Computed values

1. copper manganese titanium sulfide (Cu2MnTiS4) [Fmm2], in the Cu2MnZrS4 lattice: PBEsol hole mass (harmonic mean over directions) 0.925 m_e, shear modulus (Hill average) 20.37 GPa, Young's modulus (Hill average) 55.39 GPa, largest spin moment on one atom 4.015 μB, Poisson's ratio (Hill average) 0.360, longitudinal speed of sound in a polycrystal 4.928 km/s
2. CaZnPH [R-3m]: AM05 hole mass (harmonic mean over directions) 0.254 m_e
3. Ga4Al3P3As4 [Imm2]: revTPSS hole mass (harmonic mean over directions) 0.239 m_e
4. C6H4S4 [P-1], at 1 GPa: r2SCAN+D3(BJ) hole mass (harmonic mean over directions) 2.093 m_e
5. C38H22 [P21/c]: LDA hole mass (harmonic mean over directions) 2.935 m_e
6. ScGe2SbTe5 [P3m1]: TASK hole mass (harmonic mean over directions) 0.085 m_e
7. C8H6Se2 [P21/c], at p = 2 GPa: LDA hole mass (harmonic mean over directions) 1.567 m_e
8. CdTlN3O6 [R3]: SCAN (remark: doubtful) hole mass (harmonic mean over directions) 1.505 m_e
9. CuAgAsO3 [Pc]: r2SCAN (remark: doubtful) hole mass (harmonic mean over directions) 2.118 m_e
10. InAl5P2As4 [P3m1], at 1 GPa: LDA hole mass (harmonic mean over directions) 0.269 m_e
11. GaB2NP2 [P3m1]: MS2 hole mass (harmonic mean over directions) 0.401 m_e
12. gold gallium tin selenide (AuGaSnSe4) [I-4]: r2SCAN hole mass (harmonic mean over directions) 0.258 m_e
13. carbon ditelluride [P42/mnm]: LDA hole mass (harmonic mean over directions) 0.745 m_e
14. ordered Ca0.5Sr0.5InCl3 [R3]: HSE06 (remark: doubtful) hole mass (harmonic mean over directions) 5.206 m_e
15. magnesium cadmium tin oxide (MgCd2Sn2O5) [Cm]: PBEsol hole mass (harmonic mean over directions) 1.318 m_e
16. monoclinic aluminum niobate: AM05 (remark: doubtful) hole mass (harmonic mean over directions) 2.815 m_e
17. rubidium lithium copper phosphide (RbLiCuP) [P21/m]: mBJ (remark: doubtful) hole mass (harmonic mean over directions) 0.459 m_e
18. chrysene (C18H12), at p = 1 GPa: r2SCAN+D3(BJ) hole mass (harmonic mean over directions) 1.683 m_e
19. ordered In0.5Ga0.5Cl3 [C2]: vdW-DF2 hole mass (harmonic mean over directions) 2.200 m_e, shear modulus (Hill average) 8.43 GPa, Young's modulus (Hill average) 21.99 GPa, Poisson's ratio (Hill average) 0.304
20. niobium rhenium telluride (NbReTe4) [Pmmn]: rev-vdW-DF2 (remark: doubtful) hole mass (harmonic mean over directions) 2.695 m_e
21. ordered Cs0.5Na0.5Br [P4/nmm], -0.75% isotropic strain within the (001) plane: mTASK (remark: doubtful) hole mass (harmonic mean over directions) 1.517 m_e
22. rubidium aluminum phosphide (RbAlP) [C2/m], under uniaxial strain of +1.6% in the [010] direction: TASK hole mass (harmonic mean over directions) 0.547 m_e
23. Al3Cu3SeS5 [P31m], in the Sc3Cu3SeS5 lattice: PBEsol hole mass (harmonic mean over directions) 0.929 m_e
24. ZnGeS3 [R-3]: r2SCAN hole mass (harmonic mean over directions) 0.466 m_e
25. C4H6Cl10Si4 [P-1], at 8 GPa: r2SCAN+rVV10 hole mass (harmonic mean over directions) 1.622 m_e
26. wurtzite cadmium sulfide [P63mc], under uniaxial strain of -0.5% in the [1-100] direction: r2SCAN hole mass (harmonic mean over directions) 0.420 m_e, energy relative to the unstrained cell 0.130 meV/atom, uniaxial stress, positive in tension -0.237 GPa; vs measured: unstrained CdS (wurtzite, P63mc): hole mass = 0.8 m_e
27. half-Heusler YNiSb, -1.6% isotropic strain within the (001) plane: LDA (remark: doubtful: the gap is so narrow that the bands may be inverted) hole mass (harmonic mean over directions) 0.271 m_e
28. lithium lutetium chloride (LiLuCl4) [I41/a]: HSE06 (remark: doubtful) hole mass (harmonic mean over directions) 1.027 m_e
29. strontium magnesium selenide (Sr2MgSe3) [P-3m1]: WC hole mass (harmonic mean over directions) 0.378 m_e
30. lead hafnium tin oxide (Pb2HfSnO6) [Fm-3m]: r2SCAN (remark: doubtful) hole mass (harmonic mean over directions) 0.838 m_e
31. anti-La2O3-type magnesium nitride, +1.5% isotropic strain within the (11-20) plane: TM hole mass (harmonic mean over directions) 0.380 m_e, energy relative to the unstrained cell 3.041 meV/atom, mean in-plane stress, positive in tension 2.931 GPa
32. Sr2LuSbO6 [C2/m]: AM05 (remark: doubtful) hole mass (harmonic mean over directions) 1.443 m_e